First-principles data

| Crystal | Symmetry | Case | Method | Density of states within about 0.2 eV of the Fermi level [states/eV per atom] |
|---|---|---|---|---|
| TaNb2Al9 (100) surface | C2/m | film thickness 8.5 Å | PBEsol | 0.815 |